Computed values

* VWB<sub>4</sub> in Pmma: HSE12s calculated E<sub>g</sub> 0.00 eV
* Cd3ZnSe4 in P-43m: DD-r²SCANH calculated E<sub>g</sub> 1.85 eV